[PET-OMAD-S (machine-learned potential)] B6Ta2W [R-3m] (remark: doubtful: the cell and its end members may not have kept one structure): enthalpy of mixing ΔH_mix from the P6/mmm end members TaB2 and WB2 = 2.053 meV atom⁻¹